Simulation summary

r2SCAN meta-GGA gives Tm₂H₄S in R3̄m, No. 166 a formation energy of -1.19 eV atom⁻¹. r2SCAN meta-GGA predicts that Sr2Pt4GaAl3 in P-4m2 has an energy width ΔE of the hyperbolic window of 0.00 eV and an average interband ε₂ between 800 and 2500 nm of 41.